Calculated properties

formula, space group, theory, shear modulus [GPa], Young's modulus [GPa]
tetragonal TcBe16Sn15As32, "P-4, No. 81", r²SCAN, 46, 112
CoAl6Ge2, P-62m, r²SCAN, 57, 142
monoclinic SrCaLaBiO6, "Pc, No. 7", r²SCAN, 57, 147
Cu2NiTeO6, I212121, r²SCAN+U, 65, 172